DFT results

Crystal & Symmetry & Functional & Shear elastic modulus [GPa] & Young's modulus [GPa] \\
\hline
Sc₃₅FeSb₁₈P₁₈ & P3m1, trigonal & r2SCAN meta-GGA & 49 & 123 \\
Co₂Al₃ & I4/mmm, tetragonal & r2SCAN+rVV10 & 103 & 255 \\